Calculated properties

compound & system & method & remark & surface free energy [J/m2] \\
\hline
(110) surface of zinc blende (F-43m) GaN & with water at a chemical potential of -1.5 eV from a free molecule's energy at 0 K, lowest termination found & r²SCAN+rVV10 & this method missed its lab check & 1.34 \\